{"formula": "SnGe4SiN8", "sg": "R3m, no. 160", "xc": "r²SCAN", "remark": "without LO-TO splitting", "top optical phonon [cm⁻¹]": 854}
{"formula": "NbCoPdSi2", "sg": "I-4m2, no. 119", "xc": "HSE06", "remark": "doubtful; without LO-TO splitting", "top optical phonon [cm⁻¹]": 555}